Calculated properties

CsK2Nb3O9 in P3m1 by DFT-HSE06 (remark: doubtful: it includes the strain energy of another functional's geometry) -> KNbO3–CsNbO3 mixing energy (R3m endmembers as reference) 20.13 meV/atom